First-principles data

compound & symmetry & theory & real permittivity ε′ at 633 nm & ε″(633 nm) \\
\hline
IrO$_4$Ti & Cmmm & r2SCAN & 7.5 & 3.6 \\
CoLa$_2$SbZn & P4/mmm & r2SCAN+rVV10 & 4.6 & 18 \\
CuLaSi$_3$Y & Fmmm & r2SCAN & 4.1 & 20 \\
Sr2RhCu3Sb4 & P-4m2 & r2SCAN & -3.6 & 8.0 \\
Pt$_2$Zn & P2/m & r2SCAN & -8.3 & 20 \\
AgS$_4$SbSc & Imma & r2SCAN & 8.8 & 1.6 \\
Ca2MgSnN & P4/mmm & r2SCAN & 7.7 & 3.0 \\
Bi$_4$GaSr$_2$ & I4/mmm & r2SCAN+rVV10 & -15 & 15 \\
Au$_3$Ca$_2$In$_4$Si$_2$ & Cmmm & r2SCAN & -3.4 & 17 \\
Al$_3$CaZn$_2$ & P6/mmm & r2SCAN & -10 & 29 \\
Al$_2$Co$_2$MnRh$_2$Ti & P$\bar{4}$m2 & r2SCAN & 14 & 25 \\
Cu$_2$LaSi$_2$Sr & P$\bar{3}$m1 & r2SCAN & -2.0 & 13 \\